Compound; Case; Method; Remark; Result
amorphous SiO2 with 4.1 × 10¹⁴ F atoms/cm²; etch step (*O)3SiF + FNO(g) → (*O)2SiF2 + *ONO (FNO breaking the Si-O back bond), 1.45 nm² slab cell, reaction at the Si with starting bonds of 1.56 Å to F and 1.61, 1.62 and 1.64 Å to O, of which the 1.64 Å one is cleaved; r2SCAN+rVV10; "one patch of a glass that a learned potential made; one site of one small amorphous model; the surface is metastable, as it has a lower form"; "difference in outward supercell dipole between the transition state and the starting surface (TS minus surface) -0.25 e Å; out-of-plane dipole change per cell with the reaction products still adsorbed (relative to the surface before reaction, positive outwards) -0.02 e Å"
Si0.5Ge0.5(100)-(2×1), with one Cl on each dimer atom; "etch step (*Ge)GeCl3 + H(g) → *Ge• + GeHCl3(g) (H• breaking the last Ge-Ge back bond; once the site has reacted with 2 Cl2), at a site with one Ge that starts bonded to Cl at 2.17, Cl at 2.17, Cl at 2.19 and Ge at 2.57 Å, whose 2.57 Å bond breaks, 1.22 nm² cell"; r2SCAN+rVV10; "includes the strain of a crowded layer; may include the relief of strain in an etched pit; one random arrangement of the alloy"; Δμ per cell along the outward normal (final minus initial surface, any gaseous product removed) 0.20 e Å
Ge(111), with one H on each top Ge atom; etch step (*Ge)SiH3 + H2O(g) → *GeH + SiH3(OH)(g) (H2O breaking the last Si-Ge back bond), 1.25 nm² cell; r2SCAN+rVV10; -; "difference in outward supercell dipole between the transition state and the starting surface (TS minus surface) 0.29 e Å; transition-state Hirshfeld charge of the reacting germanium atom -0.07 e; transition-state Hirshfeld charge of the reacting silicon atom 0.34 e; transition-state Hirshfeld charge of the reacting oxygen atom -0.12 e; transition-state Hirshfeld charge of the reacting hydrogen atom 0.13 e; Δμ per cell along the outward normal (final minus initial surface, any gaseous product removed) -0.01 e Å"
dimerized Si(100)-(2×1) with one terminal Si-Cl bond per dimer atom; etch step (*Si)2(*SiCl)SiCl + CF3(g) → (*Si)(*SiCl)SiCl(CF3) + *Si• (CF3• breaking the Si-Si back bond), 1.18 nm² surface cell; r2SCAN+rVV10; -; "difference in outward supercell dipole between the transition state and the starting surface (TS minus surface) 0.02 e Å; transition-state Hirshfeld charge of the reacting carbon atom 0.23 e; out-of-plane dipole change per cell with the reaction products still adsorbed (relative to the surface before reaction, positive outwards) -0.08 e Å"
β-Si3N4(0001) with respective NH2 and NH surface densities of 6.0 and 6.0 nm⁻²; "reaction N-H* + [Cu(iPr-amd)]2 → N-Cu2(iPr-amd)* + HiPr-amd (first ligand exchange; iPr-amd = N,N'-diisopropylacetamidinato), 1.50 nm² supercell"; r2SCAN+rVV10; -; Δμz per cell (z outward, surface after the step minus surface before, any gaseous product removed) -0.05 e Å